Simulation summary

According to optB88-vdW, Sn$_5$Si$_3$ in Cm (+1.5% shear deformation between [010] and [001]) has a strain energy per atom of 0.618 meV per atom and a shear stress τ of 0.444 GPa.

At the PET-OMat-S (machine-learned potential) level, In6AlP5As2 in R3m (+3% biaxial strain in the (0001) plane, other dimensions held) shows a strain energy per atom of 19.25 meV per atom and a direction-averaged in-plane stress σ$_{ip}$ (positive for tension) of 3.640 GPa.

At the GFN1-xTB (tight binding) level, Pb$_5$SSe$_4$ in I4/mmm ((110) in-plane biaxial strain of -0.75%) shows a strain energy per atom of 2.754 meV per atom and a direction-averaged in-plane stress σ$_{ip}$ (positive for tension) of -2.355 GPa.

At the PET-OMat-S (machine-learned potential) level, Pt$_2$AuAg in C2/m (+3.38% shear deformation between [100] and [010]) shows a strain energy per atom of 1.337 meV per atom and a shear stress τ of 0.790 GPa.

According to r²SCAN, HfOsSi in P$\bar{6}$2m (+2.4% strain along [11$\bar{2}$0], no Poisson relaxation) has a strain energy per atom of 11.11 meV per atom and a longitudinal stress in uniaxial tension (+) or compression (−) of 9.255 GPa.

According to GGA-PBEsol, HfSiO$_4$ in P2$_1$ ((001) in-plane biaxial strain of -1%) has a strain energy per atom of 0.314 meV per atom and a direction-averaged in-plane stress σ$_{ip}$ (positive for tension) of -0.258 GPa.

At the MACE-MPA-0 (machine-learned potential) level, Li2TiWO6 in R3 (+1.2% uniaxial strain along [0001]) shows a strain energy per atom of 0.801 meV per atom and a longitudinal stress in uniaxial tension (+) or compression (−) of 2.039 GPa.

According to GGA-PBEsol, ScIn$_2$AlO$_6$ in R3 ((0001) in-plane biaxial strain of -1.2%) has a strain energy per atom of 4.057 meV per atom and a direction-averaged in-plane stress σ$_{ip}$ (positive for tension) of -4.665 GPa.